Computed values

## tetragonal Ca₃PbS₄ in P4/mmm
rev-vdW-DF2 results
mean atomic volume: 23.9 Å³/atom